Computed values

Task: estimate the HSE06 result for an O vacancy next to 2 substitutional N on 2 neighboring O sites, near the interface of amorphous Al2O3 on amorphous InGaZnO4 (2.4 Å from interface 1 on the amorphous InGaZnO4 side) (remark: one site in one model; the defect moves or rebonds away from this site).
Answer: total spin moment in charge state +3 1 μB and Hirshfeld spin moment of the N atom carrying the most spin, charge state +3 0.42 μB

Q: What does HSE06 give for oxygen vacancy near the a-HfO2/a-InGa3Zn2O8 interface (1.0 Å from interface 1 in a-HfO2, coordinated by 3 Hf) (remark: one site in one model)?
A: The total spin moment in charge state +1 is 1 μB, the minimum hafnium–hafnium separation across the vacancy in the +1 charge state is 3.40 angstrom and the Hirshfeld spin moment of the Hf atom carrying the most spin, charge state +1 is 0.35 μB.